1. C₂NTi₃(001) surface [Immm, #71], outermost layer half a plane of TiN, subsurface TiC: DFT (r2SCAN) mean in-plane tensile surface stress 0.7 N/m
2. O3-type NaS₂Ti(10-11) surface, outermost layer half a plane of Na, subsurface S: DFT (r2SCAN) mean in-plane tensile surface stress 0.8 N/m
3. ordered Ta₀.₇₅Nb₀.₂₅C(110) surface [Cmmm, #65], outermost layer half a plane of TaNb, subsurface 2 C: DFT (r2SCAN) mean in-plane tensile surface stress 0.5 N/m
4. Ga₇La₂Mg(112) surface [P-4m2, #115], outermost layer 2 Ga, subsurface La₂MgGa₃: DFT (r2SCAN) mean in-plane tensile surface stress 2.4 N/m
5. Al₂La₅Ru₃(110) surface [I2₁3, #199], outermost layer half a plane of LaRu, subsurface La: DFT (r2SCAN) mean in-plane tensile surface stress 0.8 N/m
6. BO₂TeY(100) surface [Cmc2₁, #36], outermost layer BO2TeY, subsurface BO2TeY: DFT (r2SCAN) mean in-plane tensile surface stress 0.4 N/m
7. B₄CeRe(100) surface [Pbam, #55], outermost layer B (out of CeReB), subsurface B, CeRe (out of CeReB), B, B, B, B, CeReB, B, B, CeReB and B: DFT (r2SCAN) mean in-plane tensile surface stress 2.0 N/m
8. AuBaP(10-10) surface [P6₃/mmc, #194], outermost layer half a plane of Ba, subsurface AuP: r²SCAN+rVV10 mean in-plane tensile surface stress -0.3 N/m
9. Bi2O2S [Pnnm], (010) surface, ending in half a plane of S over Bi: DFT (r2SCAN) mean in-plane tensile surface stress -0.1 N/m
10. BiInS3 [P21/m], (100) surface, ending in S over InS: r²SCAN+rVV10 mean in-plane tensile surface stress 0.3 N/m
11. Sc₅SiTe₅(001) surface [C2/m, #12], outermost layer half a plane of Te, subsurface Te and Sc: r²SCAN+rVV10 mean in-plane tensile surface stress 0.6 N/m
12. AgCu₃F₆(20-1) surface [C2/m, #12], outermost layer 2 F, subsurface F, pattern: 2 of 2 that end so: DFT (r2SCAN) mean in-plane tensile surface stress 1.1 N/m
13. BaCuS3 [P21], (100) surface, ending in Cu over 2 S: r²SCAN+rVV10 mean in-plane tensile surface stress 0.3 N/m
14. C54 Si₂Ti(010) surface, outermost layer Si, subsurface Ti: DFT (r2SCAN) mean in-plane tensile surface stress 0.4 N/m
15. ullmannite-type BiIrS(110) surface, outermost layer S, subsurface Ir: DFT (r2SCAN) mean in-plane tensile surface stress 0.6 N/m
16. Cl₅KSn₂(102) surface [I4/mcm, #140], outermost layer Sn, subsurface Cl: r²SCAN+rVV10 mean in-plane tensile surface stress 0.1 N/m